## B hopping along Si²⁺-O-Ge(for Si⁴⁺) at a Si(001)/SiO2 interface, model B (across 21: Si-O-Si 150°)
PET-MAD (a learned potential) results
final-state energy relative to the initial state of the hop: -1.04 eV
energy barrier for the hop: 0.185 eV

## O–Si(IV)–O jump of oxygen in a-SiO2 (model A, site 1, ∠Si–O–Si = 119°, 138°)
HSE06 results
final-state energy relative to the initial state of the hop: 0.190 eV
energy barrier for the hop: 2.36 eV

## S hopping along Sn(for Si³⁺)-Se(for O)-Ge(for Si⁴⁺) at a Si(111)/SiO2 interface, model C (across 34: Si-O-Si 150°)
PET-MAD (a learned potential) results
final-state energy relative to the initial state of the hop: -0.372 eV
energy barrier for the hop: 0.295 eV

## Si hopping along Ge(for Si²⁺)-O-Si²⁺ at a Si(001)/SiO2 interface, model A (across 10: Si-O-Si 139°)
PET-MAD (a learned potential) results
final-state energy relative to the initial state of the hop: 0.918 eV
energy barrier for the hop: 1.72 eV

## B hopping along Si²⁺-Si³⁺-O at a Si(001)/SiO2 interface, model B (entry 6: Si-Si 2.32 Å, Si-O-Si 137°) at +6.0% strain
PET-MAD (a learned potential) results
final-state energy relative to the initial state of the hop: 0.502 eV
energy barrier for the hop: 1.68 eV

## Si hopping along Si⁰-Si²⁺-CH2(for O) at a Si(001)/SiO2 interface, model B (entry 46: Si-Si 2.34 Å, Si-O-Si 150°) at +1.4% strain
PET-MAD (a learned potential) results
final-state energy relative to the initial state of the hop: -0.0581 eV
energy barrier for the hop: 0.505 eV

## N jump between two O neighbors of Si⁴⁺ in Si(111)/SiO2 interface model A (site 10, Si-O-Si bond angles of 133° and 122°)
PET-MAD (a learned potential) results
final-state energy relative to the initial state of the hop: 0.492 eV
energy barrier for the hop: 2.64 eV

## Si diffusion via O–Si⁴⁺–O at the SiO2/Si(001) interface strained by -3.0% (model B, hop around site 1, ∠Si–O–Si = 123° and 150°)
HSE06 (CP2K, on relaxed structures) results
final-state energy relative to the initial state of the hop: -0.819 eV
energy barrier for the hop: 0.432 eV

## H hopping along NH(for O)-Ga(for Si⁴⁺)-O in amorphous SiO2, model A (around 12: Si-O-Si 123° and 154°) at +5.0% strain
PET-MAD (a learned potential) results
final-state energy relative to the initial state of the hop: 0.975 eV
energy barrier for the hop: 1.26 eV

## tellurium diffusion step at the Si(001)–SiO2 boundary (path O–Si⁴⁺–AlH, AlH-for-O substitution, model B, site 30, θ(Si–O–Si) = 153° and 157°)
HSE06 results
final-state energy relative to the initial state of the hop: -2.12 eV
energy barrier for the hop: 0.225 eV

## oxygen hop along Si⁰–Si²⁺–O, with Ge substituted for Si⁰ and CH2 for the bridging O, in model A of the Si(001)/SiO2 interface (entry 10, Si–Si distance of 2.37 Å and Si–O–Si bond angle of 138°)
PET-MAD (a learned potential) results
final-state energy relative to the initial state of the hop: 1.02 eV
energy barrier for the hop: 3.69 eV

## Ga hopping along Si³⁺-O-Si⁴⁺ at a Si(111)/SiO2 interface, model A (across 40: Si-O-Si 159°)
PET-MAD (a learned potential) results
final-state energy relative to the initial state of the hop: -0.00757 eV
energy barrier for the hop: 0.435 eV

## single C hop via Si⁰-Si²⁺-O (Si(001)/SiO2 interface, model A, entry no. 40, r(Si-Si) = 2.36 Å, θ(Si-O-Si) = 144°, strain ε = +0.6%)
PET-MAD (a learned potential) results
final-state energy relative to the initial state of the hop: 2.78 eV
energy barrier for the hop: 3.68 eV

## O hopping along NH(for O)-Si⁴⁺-CH2(for O) in amorphous SiO2, model D (around 18: Si-O-Si 116° and 148°)
r²SCAN (VASP, relaxed, test path: True) results
final-state energy relative to the initial state of the hop: -1.27 eV
energy barrier for the hop: 3.42 eV

## Na hopping along O-Si⁴⁺-O at a Si(001)/SiO2 interface, model B (around 15: Si-O-Si 143° and 135°) at +3.0% strain with charge +1
PET-MAD (a learned potential) results
final-state energy relative to the initial state of the hop: 0.0582 eV
energy barrier for the hop: 0.47 eV

## hop of sulfur along the 132° Si(II)–O–Si(III) linkage (site 4) in Si(110)/SiO2 interface model C
PET-MAD (a learned potential) results
final-state energy relative to the initial state of the hop: -0.204 eV
energy barrier for the hop: 0.00256 eV

## Be diffusion step along O-Si⁴⁺-O in a-SiO2 (model A, site 1, θ(Si-O-Si) = 119°, 138°)
PET-MAD (a learned potential) results
final-state energy relative to the initial state of the hop: 0.0761 eV
energy barrier for the hop: 1.19 eV

## Sn hopping along O-Si⁴⁺-O in amorphous SiO2, model G (around 77: Si-O-Si 133° and 142°)
PET-MAD (a learned potential) results
final-state energy relative to the initial state of the hop: 0.160 eV
energy barrier for the hop: 2.45 eV

## B hopping along Sn(for Si⁰)-Ge(for Si³⁺)-O at a Si(110)/SiO2 interface, model A (entry 1: Si-Si 2.33 Å, Si-O-Si 125°)
PET-MAD (a learned potential) results
final-state energy relative to the initial state of the hop: -1.85 eV
energy barrier for the hop: 0.82 eV

## boron migrating across site 29 along the Si²⁺-N-Si⁴⁺ bridge in +7.0%-strained Si(001)/SiO2 interface model B (bridging O replaced by N, Si-O-Si angle of 160°)
PET-MAD (a learned potential) results
final-state energy relative to the initial state of the hop: 0.223 eV
energy barrier for the hop: 1.61 eV

## S hopping along O-Si⁴⁺-NH(for O) in amorphous SiO2, model A (around 28: Si-O-Si 126° and 147°)
HSE06 (CP2K, on relaxed structures) results
final-state energy relative to the initial state of the hop: -0.952 eV
energy barrier for the hop: 2.70 eV

## C hopping along NH(for O)-Si⁴⁺-O at a Si(001)/SiO2 interface, model A (around 28: Si-O-Si 148° and 148°)
HSE06 results
final-state energy relative to the initial state of the hop: 0.945 eV
energy barrier for the hop: 2.77 eV

## P jump between two O neighbors of Si⁴⁺ in Si(001)/SiO2 interface model A (site 21, Si-O-Si bond angles of 144° and 139°)
HSE06 (VASP, on relaxed structures) results
final-state energy relative to the initial state of the hop: 0.845 eV
energy barrier for the hop: 0.845 eV

## carbon migrating along a path of two O-substituting CH2 units joined by Si⁴⁺ at the interface between (110) silicon and SiO2 (model D, around site 32, with Si–O–Si angles of 158° and 128°)
PET-MAD (a learned potential) results
final-state energy relative to the initial state of the hop: 4.33 eV
energy barrier for the hop: 4.60 eV

## Ge hopping along Si²⁺-O-Si⁴⁺ at a rough Si(001)/SiO2 interface (across 15: Si-O-Si 142°) at -3.0% strain
PET-MAD (a learned potential) results
final-state energy relative to the initial state of the hop: 0.712 eV
energy barrier for the hop: 1.66 eV

## S hopping along Si⁴⁺-O-Ge(for Si⁴⁺) in amorphous SiO2, model B (across 1: Si-O-Si 114°) at -2.1% strain
PET-MAD (a learned potential) results
final-state energy relative to the initial state of the hop: -0.902 eV
energy barrier for the hop: 0.939 eV

## Zn hop across Si-O-Si unit no. 44 (151°), along Si(IV)-O-Si(IV), in SiO2 glass (model B, strain +10.0%)
PET-MAD (a learned potential) results
final-state energy relative to the initial state of the hop: 0.594 eV
energy barrier for the hop: 2.31 eV

## C diffusion step in oxygen-deficient amorphous SiO2 (one O vacancy, pathway Si3+–Ge–O, one Si3+ replaced by Ge, entry 6, r(Si–Si) = 2.32 Å, θ(Si–O–Si) = 155°) at strain ε = -1.0%
HSE06 (CP2K, on relaxed structures) results
final-state energy relative to the initial state of the hop: 0.397 eV
energy barrier for the hop: 1.33 eV

## Ga hopping along Sn(for Si²⁺)-O-Si²⁺ at a Si(001)/SiO2 interface, model B (across 13: Si-O-Si 143°)
PET-MAD (a learned potential) results
final-state energy relative to the initial state of the hop: 0.329 eV
energy barrier for the hop: 0.391 eV

## B migration along the Si²⁺–Si²⁺–CH2 path (CH2 replacing O) at the Si(110)/SiO2 interface under -1.2% strain (model A, entry 42, Si–Si distance 2.34 Å, Si–O–Si angle 145°)
PET-MAD (a learned potential) results
final-state energy relative to the initial state of the hop: 0.0201 eV
energy barrier for the hop: 0.33 eV

## Si⁰ → Si³⁺ → O pathway for H diffusion at the Si(110)–SiO2 interface (model H, entry 52, Si–Si = 2.31 Å, Si–O–Si = 146°)
PET-MAD (a learned potential) results
final-state energy relative to the initial state of the hop: 0.368 eV
energy barrier for the hop: 1.47 eV

## bismuth diffusing via Si⁰–Si³⁺–O at the SiO2/Si(001) interface strained by -1.5% (model A, entry 1: d(Si–Si) = 2.39 Å, ∠Si–O–Si = 118°)
PET-MAD (a learned potential) results
final-state energy relative to the initial state of the hop: -0.369 eV
energy barrier for the hop: 0.534 eV